HfTiNi2SiGe (Cm, #8)
functional: mBEEF
remark: doubtful: it includes the strain energy of another functional's geometry
ΔH_mix relative to HfTiNi2Si2 (R3m) and HfTiNi2Ge2 (R3m): -0.167 meV per atom